Calculated properties

compound & symmetry & system & functional & remark & result \\
\hline
InGaZnO$_{4}$ in the amorphous state & - & Zn atom (bonded to 4 O; to 5 O without the defect; 2.32 Å from the defect) at an O vacancy (charge +2; the missing O was bonded to 3 In and 1 Zn; nearest metals In at 2.2 Å, Zn at 2.3 Å, In at 2.4 Å, In at 2.6 Å and Ga at 3.1 Å) & LAK on r²SCAN geometries & such values missed their lab check; a learned potential made the glass & ⁶⁷Zn quadrupolar coupling constant C_Q -20.1 MHz \\
isolated slab with 6 metal-atom layers built from bulk antipolar Pbca HfO$_{2}$ in the (100) orientation & - & indexed with a = 10.0 Å, b = 5.2 Å, c = 5.0 Å, 2 × (O → NH) per 26 Å² on each surface & HSE06 on r²SCAN+rVV10 geometries & not checked against measurements & surface energy (mean of both faces, relative to the crystal and free NH3 and H2O at 0 K) 2.93 J m⁻²; formation energy relative to bulk monoclinic P21/c and gas-phase NH$_{3}$ and H$_{2}$O at 0 K 859.6 meV per cation; E(parent bulk) − E(monoclinic P21/c bulk) 57.8 meV per cation; reaction energy relative to the bare film per O replaced by NH, with NH$_{3}$ consumed and H$_{2}$O released (negative if favorable) 0.804 eV \\
α-cristobalite SiO$_{2}$(101) slab with single (Q3) silanols at a coverage of 4.9 nm⁻² & - & N atom (in C12H16HfN; bonded to 2 H and Hf; accepting 2 H bonds from O) of the adsorbed product of the step O-Hf(MeCp)2(OMe)* + NH3 → O-Hf(MeCp)2(NH2)* + MeOH (earlier: Hf(MeCp)2Me(OMe) binds at O-H and loses Me as CH4), surface coverage 0.61 nm⁻² & PBEsol ΔSCF on r²SCAN+rVV10 geometries & its lab check passed, but had no case like this; the product may have lower forms & N 1s core-level binding energy (CLBE, from the surface's pre-adsorption vacuum level, aligned to one measured peak) 403.52 eV \\
Ru(0001) with one hcp-bound O atom per four top-layer Ru atoms (2×2 periodicity) & - & C atom (bonded to 3 H and C; one of 2 alike) of intact adsorbed Ru(EtCp)2, surface coverage 0.99 nm⁻² & PBEsol ΔSCF on r²SCAN+rVV10 geometries & not checked against measurements; the hole is probably overscreened in this small cell & core-level C 1s binding-energy shift (relative to C bonded to 3 H and C in gaseous Ru(EtCp)2, after adding the adsorbate-free surface's work function) -0.18 eV \\
Cu at the Σ3 (112)[1$\bar{1}$0] symmetric tilt grain boundary (coherent twin) in bcc Mo & - & occupying Mo lattice sites, 2.74 solutes per nm² & PBEsol + Landauer transport & the same calculation in r2SCAN missed its lab check on pure metals' clean boundaries; may not be converged & ΔRA relative to the clean boundary 0.121 fΩ m²; RA 0.770 fΩ m²; ⟨R⟩, average electron reflection probability 48.8 %; Landauer–Büttiker conductance per unit area 0.6340 ×10¹⁵ S/m² \\
clean Si(111)-2×2 with adatoms & - & band of the antisymmetric Si-H stretch of SiH3 bonded to Si (4 modes per cell) at the reacting site after the step Si2H6(g) → SiH3* + SiH3* (at an adatom and the nearest rest atom (bare Si and bare Si)), 1.5 nm² cell & rev-vdW-DF2 & the product may have lower forms & average length of the stretching bonds 1.497 Å \\
SiMe2(NMe2)2 adsorbed on β-Si3N4(0001) with 6.0 NH2 and 6.0 NH per nm² & - & adsorbed without dissociation, 0.67/nm² & rev-vdW-DF2//r²SCAN+rVV10 & not checked against measurements & adsorbate binding energy E$_{b}$ (more negative = stronger binding) -0.53 eV \\
rutile SnO2 & P42/mnm & C on O's site, charge -1, spin 1/2, about C2v symmetry, nucleus: Sn with 6 O at 2.03 to 2.07 Å, 4.85 Å from the atom with the most spin, mean of 4 alike & r²SCAN on HSE06 geometries & - & Voronoi spin population of the atom 0.001 electrons \\